Crystal  Space group  Case  Theory  Formation enthalpy [eV]
Sc2Sr3N4  C2/c, No. 15  neutral point defect V_{N}, N-rich  r2SCAN  4.0
Sr3BSbN2  Pm-3m, No. 221  neutral point defect V_{N}, N-rich  r2SCAN+rVV10  4.0